Calculations on rhombohedral As1 Bi1 Mg2 O6 [R3, no. 146] with LDA yield a hole effective mass (harmonic mean over directions) of 2.512 m_e.
Calculations on orthorhombic In1 O7 Sc1 Si2 [Imma, no. 74] (-3% equibiaxial strain in (001)) with r2SCAN (remark: doubtful) yield a hole effective mass (harmonic mean over directions) of 1.465 m_e.
With r2SCAN, we obtain for orthorhombic C1 Ge1 Si1 Sn1 [I2_12_12_1, no. 24] (uniaxial strain ε = -1% along [010]) a hole effective mass (harmonic mean over directions) of 0.218 m_e, a strain energy of 0.878 meV atom⁻¹ and a stress along the uniaxial loading direction (positive for tension) of -1.496 GPa.
Calculations on NaGaO2 [R-3m] with MS2 (remark: doubtful) yield a hole effective mass (harmonic mean over directions) of 1.262 m_e.
Calculations on monoclinic Ca1 S3 Zn2 [C2/m, no. 12] with WC yield a hole effective mass (harmonic mean over directions) of 0.513 m_e.
Calculations on triclinic C10H8Br2Cl2N2Pd [P-1, no. 2] (external pressure of 0.5 GPa) with rVV10 (remark: doubtful) yield a hole effective mass (harmonic mean over directions) of 3.693 m_e.
With HSE06, we obtain for tetragonal Ba2 N2 Os1 [I4/mmm, no. 139] (remark: doubtful) a hole effective mass (harmonic mean over directions) of 0.896 m_e.
Calculations on orthorhombic Lu1 O4 Ta1 [Cmc2_1, no. 36] (under uniaxial strain of +3% in the [001] direction, other dimensions fixed) with PBEsol yield a hole effective mass (harmonic mean over directions) of 2.055 m_e, a strain energy of 7.790 meV atom⁻¹ and a stress along the uniaxial loading direction (positive for tension) of 6.653 GPa.
With PBEsol, we obtain for hexagonal C4 Ga4 Si1 [P6_3mc, no. 186] (+1.5% equibiaxial strain in (0001), other strain components zero) a hole effective mass (harmonic mean over directions) of 0.467 m_e and an average of the two in-plane principal stresses (tension taken as positive) of 6.508 GPa.
Calculations on rhombohedral Mg1 Pb3 Se4 [R-3m, no. 166] (uniaxial strain ε = +1.5% along [1-100]) with r2SCAN yield a hole effective mass (harmonic mean over directions) of 0.178 m_e, a strain energy of 1.051 meV atom⁻¹ and a stress along the uniaxial loading direction (positive for tension) of 0.842 GPa.
Calculations on trigonal Hg2 Pb2 S1 Se3 [P3m1, no. 156] with r2SCAN yield a hole effective mass (harmonic mean over directions) of 0.209 m_e.
With LDA, we obtain for pyrite-type PtN2 (+1.6% equibiaxial strain in (001)) a hole effective mass (harmonic mean over directions) of 0.232 m_e, a strain energy of 12.42 meV atom⁻¹ and an average of the two in-plane principal stresses (tension taken as positive) of 13.21 GPa.
With HSE06+D3, we obtain for tetragonal C1 S2 [P4_2/mnm, no. 136] (remark: doubtful) a hole effective mass (harmonic mean over directions) of 1.134 m_e.
Calculations on orthorhombic Ba3 Ge2 O8 Sr1 [Amm2, no. 38] with PBEsol yield a hole effective mass (harmonic mean over directions) of 1.726 m_e.
Calculations on tetragonal Cs3 Se4 Ta1 [I-42m, no. 121] (external pressure of 1.5 GPa) with r2SCAN yield a hole effective mass (harmonic mean over directions) of 2.072 m_e.
With MGGAC, we obtain for rhombohedral Au1 I1 O2 Sr2 [R-3m, no. 166] (remark: doubtful) a hole effective mass (harmonic mean over directions) of 6.536 m_e.
With rev-vdW-DF2, we obtain for monoclinic C1 Cu1 N1 O1 [P2_1/m, no. 11] (-1.5% equibiaxial strain in (001)) (remark: doubtful: it relaxed to a cell whose proportions differ from the given one's by over 8%) a hole effective mass (harmonic mean over directions) of 1.650 m_e, a strain energy of 0.288 meV atom⁻¹ and an average of the two in-plane principal stresses (tension taken as positive) of -0.334 GPa.
Calculations on triclinic N [P-1, no. 2] (uniaxial strain ε = +1.5% along [010]) with rev-vdW-DF2 (remark: doubtful) yield a hole effective mass (harmonic mean over directions) of 5.015 m_e.
Calculations on monoclinic Be1 Mg1 Mn2 Te4 [Cm, no. 8] (uniaxial strain ε = +1.5% along [010]) with r2SCAN (remark: doubtful) yield a hole effective mass (harmonic mean over directions) of 0.778 m_e.
Calculations on tetragonal As1 Cs2 Sb1 Sr2 [P4mm, no. 99] with LDA (remark: doubtful) yield a hole effective mass (harmonic mean over directions) of 1.002 m_e.
Calculations on LiAuH2S2 [Pm] (at 12 GPa) with optB86b-vdW yield a hole effective mass (harmonic mean over directions) of 0.364 m_e.
Calculations on orthorhombic Pb1 S1 Se3 Zn3 [Pmm2, no. 25] (uniaxial strain ε = +1% along [010]) with PBEsol (remark: doubtful) yield a hole effective mass (harmonic mean over directions) of 0.451 m_e.
Calculations on C5H4P2O3Te2 [P-1] with vdW-DF3-opt1 yield a hole effective mass (harmonic mean over directions) of 1.259 m_e.
With AM05, we obtain for rhombohedral Al1 O6 Y3 [R3, no. 146] (external pressure of 12 GPa) (remark: doubtful) a hole effective mass (harmonic mean over directions) of 1.193 m_e.
With AM05, we obtain for orthorhombic Al3 Ga2 N5 [Imm2, no. 44] (remark: doubtful) a hole effective mass (harmonic mean over directions) of 0.871 m_e.
Calculations on monoclinic C6H4N2O [P2_1/c, no. 14] (external pressure of 0.5 GPa) with mTASK (remark: doubtful) yield a hole effective mass (harmonic mean over directions) of 4.429 m_e.
Calculations on rhombohedral Ga1 In3 S1 Se3 [R3m, no. 160] (under +2.4% shear between [11-20] and [0001]) with LDA yield a hole effective mass (harmonic mean over directions) of 0.129 m_e.
Calculations on monoclinic Fe2 N3 Na1 Sr2 [C2/c, no. 15] with r2SCAN (remark: doubtful) yield a hole effective mass (harmonic mean over directions) of 1.220 m_e.
In the lab, unstrained S1 Sn1 (orthorhombic, Pnma) shows a hole mass of 0.95 m_e (density-of-states). With optB88-vdW, we obtain for monoclinic S1 Sn1 [P2_1/m, no. 11] (+1% equibiaxial strain in (001)) a hole effective mass (harmonic mean over directions) of 0.176 m_e.
With PBEsol, we obtain for SrCu3InTe4 [Ama2] a hole effective mass (harmonic mean over directions) of 0.154 m_e.
With revTPSS, we obtain for monoclinic I1 O1 Sc1 [C2/m, no. 12] a hole effective mass (harmonic mean over directions) of 0.702 m_e.
With HSE06, we obtain for monoclinic La2 O5 Si1 [C2/c, no. 15] (+3% equibiaxial strain in (001)) (remark: doubtful) a hole effective mass (harmonic mean over directions) of 2.124 m_e.